Compound & System & Method & Remark & Zr 3d5/2 binding energy (referenced to the vacuum level of the adsorbate-free surface, calibrated to one measured line) [eV] \\
\hline
clean monoclinic ZrO$_{2}$(-111) slab & surface Zr atom (bonded to 5 O, and to C of the adsorbate; 0.9 Å below the adsorbate-free surface's top heavy atom) beside the adsorbed product of the step ZnEt* → Zn* + Et* (earlier: ZnEt2 dissociates at its bond to Et), areal coverage of 0.75 per square nanometer & HSE06 ΔSCF on r2SCAN+rVV10 geometries & its lab check passed, but had no case like this; its calibration, in a metal, may not carry over; the product may have lower forms; less sure for a transition metal in a compound & 186.71 \\